Computed values

Within r²SCAN, Ni5Pt2Cu2 (C2/m) is found to have a nearest-neighbour Ni–Cu distance of 2.46 angstrom, a NN Ni–Ni separation of 2.49 angstrom and a nearest-neighbour Ni–Pt distance of 2.54 angstrom.
Within r²SCAN, LaAuSn (No. 216) is found to have a nearest-neighbour Au–Sn distance of 3.02 angstrom and a nearest-neighbour La–Au distance of 3.02 angstrom.
Within r2SCAN+rVV10, C16H4F8S4 (No. 14) is found to have a nearest-neighbour C–H distance of 1.08 angstrom, a nearest-neighbour C–F distance of 1.33 angstrom, a NN C–C separation of 1.34 angstrom and a nearest-neighbour C–S distance of 1.73 angstrom.
Within r²SCAN, Ca4Zn3Al (R-3m) is found to have a nearest-neighbour Ca–Zn distance of 3.15 angstrom and a nearest-neighbour Ca–Al distance of 3.19 angstrom.